We ran ωB97X-D3(BJ) on the homogeneous gas reaction in which Ru(CO)4 oxidatively adds HF to afford RuHF(CO)4 and found that its Ru Hirshfeld charge (product) is 0.28 e.
We ran ωB97X-D3(BJ) on the gas-phase oxidative addition Ru(cod)(CO)2 + SiH2Cl2 → RuH(SiHCl2)(cod)(CO)2 (cod: 1,5-cyclooctadiene) and found that its Ru Hirshfeld charge (product) is 0.22 e.